rev-vdW-DF2 gives FePtNi5 [R3m] (remark: doubtful: it includes the strain energy of another functional's geometry) a formation energy of 0.04 eV per atom.
PET-MAD-S 1.6 (machine-learned potential) gives monoclinic NaAlSe$_2$ [No. 12] a formation energy of -1.21 eV per atom.
vdW-DF2 predicts that a sheet of CaPb2O2Cl2 [C2/m] (1 layer) has a formation energy of -2.03 eV per atom.
HSE06 gives monoclinic MoWPt$_4$Si$_6$ [No. 6] (remark: doubtful: it includes the strain energy of another functional's geometry) a formation energy of -0.70 eV per atom.